Calculated properties

| Formula | System | Method | Remark | Result |
|---|---|---|---|---|
| bare W(100) | one impact of a neutral 15 eV He atom, incident along the normal, on a line that passes 0.77 Å from W at the top and 1.23 Å from W 1.5 Å below the top, slab at 0 K, depths below the host's highest atom, negative above it | r2SCAN molecular dynamics | one trajectory, not a mean | kinetic energy of the substrate at t = 0.5 fs 0.00 eV; kinetic energy of the substrate at t = 2.9 fs 0.00 eV; kinetic energy of the substrate at t = 5.3 fs 0.00 eV; kinetic energy of the substrate at t = 7.8 fs 0.00 eV; kinetic energy of the substrate at t = 11.1 fs 0.16 eV; kinetic energy of the substrate at t = 14.1 fs 0.51 eV |
| H/Si(100)-(2×1) (two H per dimer, one on each atom) | one impact of a neutral 25 eV Ar atom, incident along the normal, on a line that passes 1.92 Å from Si 1.2 Å below the top and 0.14 Å from Si 2.5 Å below the top, slab at 0 K, depths below the host's highest atom, negative above it | r2SCAN molecular dynamics | one trajectory, not a mean | kinetic energy of the substrate at t = 1.2 fs 0.00 eV; kinetic energy of the substrate at t = 7.1 fs 0.00 eV; kinetic energy of the substrate at t = 13 fs 0.01 eV; kinetic energy of the substrate at t = 19 fs 0.01 eV; kinetic energy of the substrate at t = 25.1 fs 0.06 eV; kinetic energy of the substrate at t = 31.7 fs 0.59 eV |
| pristine Pt(111) | one impact of a neutral 4 eV Xe atom, θi = 45° from the normal, impact parameters b1 = 0.44 Å and b2 = 1.89 Å (both top-layer Pt), Ts = 0 K, depth = 0 at the topmost host atom, negative above | r2SCAN molecular dynamics | one trajectory, not a mean | kinetic energy of the substrate at t = 1.3 fs 0.00 eV; kinetic energy of the substrate at t = 27.2 fs 0.00 eV; kinetic energy of the substrate at t = 53.6 fs 0.00 eV; kinetic energy of the substrate at t = 80.1 fs 0.00 eV; kinetic energy of the substrate at t = 107.5 fs 0.03 eV; kinetic energy of the substrate at t = 137.4 fs 0.24 eV |